DFT results

## cubic AgIn<sub>5</sub>S<sub>8</sub> (space group F-43m), Ag<sub>In</sub>, 4c site at fractional coordinates (0.25, 0.25, 0.25), growth optimized for forming this defect
r2SCAN with HSE06 band edges results
remark: further charges may be stable
defect formation energy of the +2 charge state for E<sub>F</sub> at the valence band edge: 1.71 eV
defect formation energy of the +1 charge state for E<sub>F</sub> at the valence band edge: 1.33 eV
defect formation energy of the 0 charge state for E<sub>F</sub> at the valence band edge: 1.24 eV
defect formation energy of the -2 charge state for E<sub>F</sub> at the valence band edge: 2.00 eV

## rhombohedral ordered Cd<sub>0.8</sub>Zn<sub>0.2</sub>Te (space group R3m), F<sub>Te</sub>, lattice site 3a (0 0 0.15), growth environment most favourable for its incorporation
r2SCAN+rVV10 with HSE06 band edges results
defect formation energy of the +1 charge state for E<sub>F</sub> at the valence band edge: 0.54 eV
defect formation energy of the -1 charge state for E<sub>F</sub> at the valence band edge: 2.99 eV

## tetragonal AgCd<sub>2</sub>GaS<sub>4</sub> (space group I-42m), Vac<sub>S</sub>, under the most favorable growth conditions for the defect
r2SCAN with HSE06 band edges results
defect formation energy of the +2 charge state for E<sub>F</sub> at the valence band edge: 0.09 eV
defect formation energy of the 0 charge state for E<sub>F</sub> at the valence band edge: 1.95 eV
defect formation energy of the -1 charge state for E<sub>F</sub> at the valence band edge: 4.05 eV
defect formation energy of the -2 charge state for E<sub>F</sub> at the valence band edge: 6.55 eV

## InBr3 (space group R-3), Br vacancy, in the growth that favours it most
r2SCAN+rVV10 with HSE06 band edges results
defect formation energy of the +1 charge state for E<sub>F</sub> at the valence band edge: -1.50 eV
defect formation energy of the 0 charge state for E<sub>F</sub> at the valence band edge: 1.39 eV
defect formation energy of the -1 charge state for E<sub>F</sub> at the valence band edge: 4.02 eV
defect formation energy of the -2 charge state for E<sub>F</sub> at the valence band edge: 8.00 eV
defect formation energy of the -3 charge state for E<sub>F</sub> at the valence band edge: 12.29 eV